At the r2SCAN meta-GGA level, Mg12CuIn3 in P4/mmm shows a Re εr at 633 nm wavelength of -28 and an absorptive part ε2 of the complex permittivity for 633 nm light of 13.
At the r2SCAN meta-GGA level, Cu₂AgSiSe₄ in I4̄2m shows a Re εr at 633 nm wavelength of 4.5 and an absorptive part ε2 of the complex permittivity for 633 nm light of 0.52.
At the r2SCAN meta-GGA level, InGd in Pmmm shows a Re εr at 633 nm wavelength of 2.9 and an absorptive part ε2 of the complex permittivity for 633 nm light of 19.
According to r2SCAN meta-GGA, Nb2Co3Ga in P63/mmc has a Re εr at 633 nm wavelength of -0.30 and an absorptive part ε2 of the complex permittivity for 633 nm light of 28.
According to r2SCAN meta-GGA, AlRh₃Ca₂Si₄ in P4̄m2 has a Re εr at 633 nm wavelength of -9.4 and an absorptive part ε2 of the complex permittivity for 633 nm light of 10.
According to r²SCAN+U, Cr₂KO₄ in P2/m has a Re εr at 633 nm wavelength of 2.8 and an absorptive part ε2 of the complex permittivity for 633 nm light of 0.75.
At the r2SCAN meta-GGA level, Sr5MgIn4 in P4/mmm shows a Re εr at 633 nm wavelength of -6.9 and an absorptive part ε2 of the complex permittivity for 633 nm light of 12.
At the r²SCAN+U level, Ni₄Ag₃YO₁₂ in Im3̄ shows a Re εr at 633 nm wavelength of 5.5 and an absorptive part ε2 of the complex permittivity for 633 nm light of 6.5.
At the r2SCAN meta-GGA level, Ni3ZnGa3 in R-3m shows a Re εr at 633 nm wavelength of -3.2 and an absorptive part ε2 of the complex permittivity for 633 nm light of 8.7.
At the r2SCAN meta-GGA level, ZnCu₂Hf in Fm3̄m shows a Re εr at 633 nm wavelength of -6.0 and an absorptive part ε2 of the complex permittivity for 633 nm light of 16.
According to r2SCAN meta-GGA, Au₄ScSi₂ in Cmmm has a Re εr at 633 nm wavelength of -3.8 and an absorptive part ε2 of the complex permittivity for 633 nm light of 18.
According to r²SCAN+rVV10, Bi₄Au₃CaBa₂ in P4̄m2 has a Re εr at 633 nm wavelength of 5.6 and an absorptive part ε2 of the complex permittivity for 633 nm light of 15.